First-principles data

At the r²SCAN level, cubic Ba$_{2}$LaIrO$_{6}$ (Fm$\bar{3}$m) shows a barium 5p occupation number per atom of 5.9, a barium 5p band centre (filled states only, Fermi level at zero) of -12.79 eV, a lanthanum 5d occupation number per atom of 1.4, a lanthanum 5d band centre (filled states only, Fermi level at zero) of -3.82 eV, a lanthanum 4f occupation number per atom of 0.3 and a lanthanum 4f band centre (filled states only, Fermi level at zero) of -3.02 eV.

At the r2SCAN+rVV10 level, triclinic C$_{10}$H$_{15}$N$_{5}$O$_{2}$ (P$\bar{1}$) shows a carbon 2p occupation number per atom of 2.7, a DOS-weighted average of E − E$_{VBM}$ over occupied C 2p states of -5.24 eV, a hydrogen 1s occupation number per atom of 0.7, a DOS-weighted average of E − E$_{VBM}$ over occupied H 1s states of -5.37 eV, an oxygen 2p occupation number per atom of 4.5 and a DOS-weighted average of E − E$_{VBM}$ over occupied O 2p states of -3.99 eV.

According to r2SCAN+rVV10, Pr3TiSb5 (P63/mcm) has a praseodymium 5d occupation number per atom of 2.2, a titanium 3d occupation number per atom of 2.9, a titanium 3d band centre (filled states only, Fermi level at zero) of -1.94 eV, an antimony 5s occupation number per atom of 1.6, an antimony 5s band centre (filled states only, Fermi level at zero) of -9.38 eV and an antimony 5p occupation number per atom of 3.6.

According to r²SCAN, Sc2Rh4Ga3 (C2/m) has a gallium 4p occupation number per atom of 2.2 and a gallium 4p band centre (filled states only, Fermi level at zero) of -3.57 eV.

At the r²SCAN level, orthorhombic Ni$_{13}$Pt$_{3}$ (Amm2) shows a nickel 3d occupation number per atom of 8.8, a nickel 3d band centre (filled states only, Fermi level at zero) of -2.28 eV, a platinum 5d occupation number per atom of 9.0 and a platinum 5d band centre (filled states only, Fermi level at zero) of -4.11 eV.

At the r²SCAN level, LaCoPO (P4/nmm) shows a lanthanum 5d occupation number per atom of 1.4, a lanthanum 5d band centre (filled states only, Fermi level at zero) of -4.15 eV, a lanthanum 4f occupation number per atom of 0.2, a lanthanum 4f band centre (filled states only, Fermi level at zero) of -3.27 eV, a cobalt 3d occupation number per atom of 8.0 and a cobalt 3d band centre (filled states only, Fermi level at zero) of -2.19 eV.

According to r2SCAN+rVV10, triclinic CaSb$_{3}$ (P$\bar{1}$) has an antimony 5s occupation number per atom of 1.8, an antimony 5s band centre (filled states only, Fermi level at zero) of -9.10 eV, an antimony 5p occupation number per atom of 3.6 and an antimony 5p band centre (filled states only, Fermi level at zero) of -2.63 eV.

According to r²SCAN, hexagonal MgZrAu$_{2}$Ga$_{2}$ (P$\bar{6}$m2) has a zirconium 4d occupation number per atom of 3.2, a zirconium 4d band centre (filled states only, Fermi level at zero) of -2.44 eV, a gold 5d occupation number per atom of 9.6, a gold 5d band centre (filled states only, Fermi level at zero) of -5.25 eV, a gallium 4s occupation number per atom of 1.3 and a gallium 4s band centre (filled states only, Fermi level at zero) of -6.96 eV.

At the r²SCAN level, tetragonal AgSb$_{2}$As (P4mm) shows an arsenic 4s occupation number per atom of 1.8, an arsenic 4s band centre (filled states only, Fermi level at zero) of -10.82 eV, an arsenic 4p occupation number per atom of 3.5 and an arsenic 4p band centre (filled states only, Fermi level at zero) of -3.41 eV.

According to r²SCAN, trigonal AgAsTeO$_{6}$ (P$\bar{3}$1c) has a silver 4d occupation number per atom of 9.9, a DOS-weighted average of E − E$_{VBM}$ over occupied Ag 4d states of -1.03 eV, an arsenic 4s occupation number per atom of 0.7, a DOS-weighted average of E − E$_{VBM}$ over occupied As 4s states of -11.14 eV, an arsenic 4p occupation number per atom of 1.2 and a DOS-weighted average of E − E$_{VBM}$ over occupied As 4p states of -6.93 eV.

According to r²SCAN, La2MgGaN (P4/mmm) has a gallium 4p occupation number per atom of 2.4, a gallium 4p band centre (filled states only, Fermi level at zero) of -1.08 eV, a nitrogen 2p occupation number per atom of 4.2 and a nitrogen 2p band centre (filled states only, Fermi level at zero) of -3.29 eV.

According to r²SCAN, tetragonal Mg$_{5}$AgAu$_{2}$In$_{2}$ (P4/mbm) has an indium 5p occupation number per atom of 2.8 and an indium 5p band centre (filled states only, Fermi level at zero) of -2.82 eV.